Simulation summary

[DFT-r2SCAN] Sr₃CdRhO₆ in R3̄c, no. 167: magnetization M = 0.09 μB per atom